Simulation summary

r2SCAN run on substitutional H on an O site (H_O) in low-density amorphous InGaZnO4 (5.24 g/cm³), charge -1, with H bonded to Zn at 1.72 Å, In at 1.99 Å, and 2.83 Å from the nearest O (remark: a learned potential made the glass; this method's wavenumbers just missed their lab check) finished: highest-frequency H vibrational mode (harmonic) = 1300 1/cm, Bader charge on H = -0.48 e